Calculated properties

According to DFT-r2SCAN, an extra Sn atom in amorphous Si4O5N2 (charge 0, mean over cells' lowest sites) (remark: this method missed its lab check; a learned potential made the glass) has a minimum interatomic distance to Sn of 2.10 Å.